DFT results

At the HSE06@PBE level, SnSi3Ge4 (I-42m) (+3.6% shear strain between [001] and [110]) shows a calculated smallest direct gap of 0.911 eV.
At the DFT (PBE) level, W2O3Te3 (Cmmm, No. 65) shows a calculated energy gap of 0.00 eV.
According to r2SCAN meta-GGA, FeCoSn2 (P2/m, No. 10) has a magnetic moment of 0.81 μB/atom.
At the non-SCC DFTB (tight binding) level, SiO2 (P6222) (+2% uniaxial strain along [11-20], other dimensions held) shows a strain-induced change in total energy of 3.361 meV per atom and a uniaxial stress (+ tensile, − compressive) of 4.137 GPa.
According to DFT (PBEsol), Pb3ZrHf2O9 (Pmm2, No. 25) (on the lattice of Pb3ZrTi2O9) has a lowest optical phonon frequency at Γ (imaginary shown as negative) of 32.13 cm-1, an average high-frequency dielectric constant of 6.280 and a static refractive index n(0) averaged over directions of 2.506.
According to DFT-LDA, HfZr2O6 (P-3m1, No. 164) has an average volume per atom of 10.5 Å3/atom.
At the SevenNet-l3i5 (machine-learned potential) level, ScBiTi2O6 (R3) shows an average volume per atom of 11.9 Å3/atom.
According to DFT (PBEsol), GaAlAs2 (Cm, No. 8) (+1.6% uniaxial strain along [100]) has a maximum first-shell bond length around aluminum of 2.480 Å and a mean ε_trans of -0.341 %.